Calculated properties

- Sm2VO8P [C2/m, no. 12], temperature: 300, mass of: V, mass: 181.0: Boltzmann equation in r2SCAN, with V's mass set to 181 Tr(κph)/3 at room temperature from the phonon Boltzmann equation at the r2SCAN level, with one atomic species assigned a different mass 6.70 W/m-K, phonon thermal conductivity κph in the highest-κ direction at room temperature, from the Boltzmann equation with r2SCAN and a modified mass for one element 8.30 W/m-K, minimum over directions of the lattice thermal conductivity κl at room temperature from r2SCAN Boltzmann transport with mass substitution on one element 5.52 W/m-K, lattice thermal conductivity anisotropy κ_max/κ_min at room temperature with one element's mass changed (BTE, r2SCAN) 1.50, direction-averaged κL at room temperature without isotope scattering (r2SCAN phonon BTE, modified atomic mass for one element) 6.75 W/m-K, average frequency-normalised phonon broadening at room temperature from Boltzmann transport in r2SCAN with a modified mass for one element 1.5 %
- β-osmium tetraphosphide [P-1, no. 2], temperature: 300, mass of: P, mass: 4.0: Boltzmann equation in r2SCAN, with P's mass set to 4 Tr(κph)/3 at room temperature from the phonon Boltzmann equation at the r2SCAN level, with one atomic species assigned a different mass 89.50 W/m-K, phonon thermal conductivity κph in the highest-κ direction at room temperature, from the Boltzmann equation with r2SCAN and a modified mass for one element 94.04 W/m-K, minimum over directions of the lattice thermal conductivity κl at room temperature from r2SCAN Boltzmann transport with mass substitution on one element 86.19 W/m-K, lattice thermal conductivity anisotropy κ_max/κ_min at room temperature with one element's mass changed (BTE, r2SCAN) 1.09, direction-averaged κL at room temperature without isotope scattering (r2SCAN phonon BTE, modified atomic mass for one element) 97.47 W/m-K, average frequency-normalised phonon broadening at room temperature from Boltzmann transport in r2SCAN with a modified mass for one element 0.3 %